DFT results

According to GGA-PBEsol, LaCuAuSn$_{2}$ (space group I-4m2, #119) (remark: without LO-TO splitting) has an ω$_{max}$(Γ) of 199 cm⁻¹.

At the rev-vdW-DF2 level, PtSn$_{2}$Nb$_{2}$S$_{10}$ (space group P-3m1, #164) shows a density of states N(E) averaged over approximately E$_{F}$ ± 0.4 eV of 0.275 states/eV per atom.

At the MVS level, Ir$_{2}$VAl (space group Fm-3m, #225) shows a magnetic moment per atom of 0.50 Bohr magnetons per atom.

At the rVV10 level, NbMoSe$_{4}$ (space group Pmmn, #59) shows an E$_{form}$ of -0.69 eV atom⁻¹.

According to HSE06+D3, Sb$_{2}$Se$_{3}$S (space group Cm, #8) has a theoretical minimum direct band gap of 1.601 eV.

According to r²SCAN, B$_{5}$Al$_{3}$PSb$_{7}$ (space group Pmm2, #25) (-1.6% [100] uniaxial strain) has a maximum first-shell P–neighbour separation r$_{max}$ of 2.027 Å and a strain averaged over the two transverse directions of 0.332 %.

According to PET-OMat-S+D3(BJ) (machine-learned potential), Bi$_{4}$Te$_{2}$S (space group R-3m, #166) has an elastic stiffness constant C$_{44}$ of 32.70 GPa and a Poisson's ratio from the Hill-averaged bulk and shear moduli of 0.344.

At the GGA-PBEsol level, Sr$_{2}$Mg$_{2}$ZnGa$_{3}$Si$_{4}$ (space group Cm, #8) (remark: without LO-TO splitting) shows an ω$_{max}$(Γ) of 284 cm⁻¹.

At the vdW-DF-C09 level, HP1-SiS$_{2}$ (ε = -3.6% along [001], all other strain components zero) shows an average electron effective mass of 0.50 m0.

According to HSE12s, CaMgCu$_{2}$As$_{2}$ (space group P-3m1, #164) has a theoretical minimum direct band gap of 0.974 eV.

At the r²SCAN level, RuCo3Ag (space group R3m) (at 4 GPa) shows a density of states N(E) averaged over approximately E$_{F}$ ± 0.2 eV of 0.788 states/eV per atom, an electron spin polarization in an energy window around E$_{F}$ of -33.43 % and a largest local spin magnetic moment μ$_{spin}$ of 2.006 μB.

According to PET-OMat-S (machine-learned potential), VCo$_{2}$ (space group Immm, #71) has an E$_{form}$ of -0.07 eV atom⁻¹.